Simulation summary

Compound & Case & Theory & Remark & ΔE_B(Ir 4f) relative to Ir_Zr (q = -1) [eV] \\
\hline
monoclinic ZrO2 & Ir(Zr), charge -3, atom: Ir with 4 O at 2.00 to 2.08 Å and 2 Zr at 2.68 to 2.78 Å, part of the defect & PBEsol ΔSCF on r²SCAN geometries & such values missed their lab check, which had only other elements; the frozen core may make Ir's shifts too large & -1.76 \\